reaction Al(CH3)2Cl* + TiI4* → Al(CH3)2ClI* + TiI3* on the Al-terminated Al3Ti(110) surface / optB88-vdW//rev-vdW-DF2 (remark: the same calculation in rev-vdW-DF2 missed its lab check; an adsorbate has partly split; close to its periodic image, so may depend on the cell's size; only an estimate, as no saddle converged) / activation barrier from the separately adsorbed reactants 0.20 eV
bare ruthenium(0001), reaction Ti(NMe2)4 → Ti(NMe2)3* + NMe2* (Ti(NMe2)4 = tetrakis(dimethylamido)titanium) at a full inhibitor layer of (dimethylamino)trimethylsilane (bound by SiMe3(NMe2) → SiC5H14N* + ½ H2; 1.9 per nm²), supercell area 1.57 nm², p_gas = 10 Pa / transition-state theory on optB88-vdW//r2SCAN+rVV10 (remark: not checked against measurements; from a constrained structure, not a true saddle; the inhibitors move aside, over an unknown barrier; the top may be a constrained point on the way into the layer; with estimated vibrations) / log10 of the rate constant of the reaction from the adsorbed state in s⁻¹ (250 °C) 0.6
ScF3(100) surface at its five-coordinated site, ligand transfer F* + AlCl(CH3)2 → CH3* + AlFCl(CH3), which hands CH3 to a top Sc atom (originally bonded to 5 F), in-plane supercell area: 1.62 nm2 / r2SCAN+rVV10 (remark: not checked against measurements; the product has a lower form) / reaction energy (from the separated reactants to the separated products) 1.29 eV / desorption energy of the gaseous product 3.08 eV
α-cristobalite SiO2(101) surface with 4.9 F atoms per nm², Zr atom (bonded to 4 Cl, and to F of the surface) of intact adsorbed ZrCl4, at a coverage of 0.61/nm² / HSE06 ΔSCF on r2SCAN+rVV10 geometries (remark: not checked against measurements; less sure for a transition metal in a compound) / core-level Zr 3d5/2 binding-energy shift (relative to Zr bonded to 4 Cl in gaseous ZrCl4) -0.58 eV